Computed values

According to HISS, an orthorhombic indium(II) bromide(001) slab [Pnna] (15.5 Å thick layer) has a CBM depth below vacuum of 3.53 eV.
At the r²SCAN+D3(BJ)-ATM level, orthorhombic TaVWSi₆ [Fmm2] shows a density of states within about 0.2 eV of the Fermi energy of 0.284 states/eV per atom.